Calculated properties

We ran G₀W₀@r2SCAN on Cs(H2S)(SeH) (Cm) and found that its computed smallest vertical QP gap minus fundamental QP gap (G₀W₀ without e–h interaction) is 0.02 eV.

We ran G₀W₀@r2SCAN on Al2 Ge5 O13 (P-1) and found that its computed smallest vertical QP gap minus fundamental QP gap (G₀W₀ without e–h interaction) is 0.00 eV.

We ran G₀W₀@r2SCAN on Au3 Mg2 O6 Sb1 (C2/m) and found that its computed smallest vertical QP gap minus fundamental QP gap (G₀W₀ without e–h interaction) is 0.21 eV.

When O3 Sc1 Y1 (Pnma) is calculated with G₀W₀@r2SCAN, the computed smallest vertical QP gap minus fundamental QP gap (G₀W₀ without e–h interaction) is 0.04 eV.

When Ba9Ni4Sn5O27 (R-3m) is calculated with G₀W₀@r2SCAN, the computed smallest vertical QP gap minus fundamental QP gap (G₀W₀ without e–h interaction) is 0.03 eV.

When CrVO4-type InPO4 is calculated with G₀W₀@r2SCAN, the computed smallest vertical QP gap minus fundamental QP gap (G₀W₀ without e–h interaction) is 0.30 eV.

When O6 Sn2 Ti1 (Pbcn) is calculated with G₀W₀@r2SCAN, the computed smallest vertical QP gap minus fundamental QP gap (G₀W₀ without e–h interaction) is 0.00 eV.

We ran G₀W₀@r2SCAN on Al1 Cs1 Se2 (C2/c) and found that its computed smallest vertical QP gap minus fundamental QP gap (G₀W₀ without e–h interaction) is 0.01 eV.

We ran G₀W₀@r2SCAN on B1 O4 Ta1 (I4_1/amd) and found that its computed smallest vertical QP gap minus fundamental QP gap (G₀W₀ without e–h interaction) is 0.04 eV.

We ran G₀W₀@r2SCAN on Ba1 I3 In1 (Pnma) and found that its computed smallest vertical QP gap minus fundamental QP gap (G₀W₀ without e–h interaction) is 0.00 eV.

When Ba1 F2 H1 La1 O1 (P4/nmm) is calculated with G₀W₀@r2SCAN, the computed smallest vertical QP gap minus fundamental QP gap (G₀W₀ without e–h interaction) is 0.54 eV.

When In1 Li1 Mg3 O5 (Cmcm) is calculated with G₀W₀@r2SCAN, the computed smallest vertical QP gap minus fundamental QP gap (G₀W₀ without e–h interaction) is 0.66 eV.

We ran G₀W₀@r2SCAN on Al2 Mg1 P4 Si1 (I-42m) and found that its computed smallest vertical QP gap minus fundamental QP gap (G₀W₀ without e–h interaction) is 0.00 eV.

When C4H2BN (R3m) is calculated with G₀W₀@r2SCAN, the computed smallest vertical QP gap minus fundamental QP gap (G₀W₀ without e–h interaction) is 0.56 eV.

We ran G₀W₀@r2SCAN on orthorhombic LaScO3 and found that its computed smallest vertical QP gap minus fundamental QP gap (G₀W₀ without e–h interaction) is 0.00 eV.

When ordered K0.5Na0.5S2 (I-42d) is calculated with G₀W₀@r2SCAN, the computed smallest vertical QP gap minus fundamental QP gap (G₀W₀ without e–h interaction) is 0.09 eV.

We ran G₀W₀@r2SCAN on Sr2Bi2O5 (Pnma) and found that its computed smallest vertical QP gap minus fundamental QP gap (G₀W₀ without e–h interaction) is 0.05 eV.

We ran G₀W₀@r2SCAN on Hf1 O6 Sn2 (P4_2/mnm) and found that its computed smallest vertical QP gap minus fundamental QP gap (G₀W₀ without e–h interaction) is 0.00 eV.